We ran r2SCAN on W_In in bixbyite In2O3 (charge +3, on the In site with 6 O at 2.13 to 2.23 Å, atom: In with 6 O at 2.13 to 2.40 Å, 3.4 Å from the defect) and found that its ground-state Bader charge of In is 1.94 e and its shift in the QTAIM atomic charge of In from its value in the defect-free crystal is 0.00 e.